A (11-20)-oriented surface of anti-CdI2-type Ti<sub>2</sub>O (7.4 Å thick layer) was studied in GGA-PBE, where its workfunction equals 3.15 eV.